{"formula": "N-precovered (8.2 nm⁻²), Al-terminated θ-CuAl₂(001) with adsorbed HCN", "case": "lateral cell area: 1.46 nm²", "xc": "rev-vdW-DF2", "remark": "the surface itself rearranges; the layer rearranges into a higher form than its reference, and a lower one may exist; the layer has a lower arrangement that the search missed; the search may have missed a lower arrangement of the layer; may include a further rebuilding of the surface", "shortest bond from adsorbate C to surface Al [Å]": 1.97, "shortest bond from adsorbate N to surface Al [Å]": 1.86, "C-H bond length within the adsorbate [Å]": 1.11, "C-N bond length within the adsorbate [Å]": 1.32}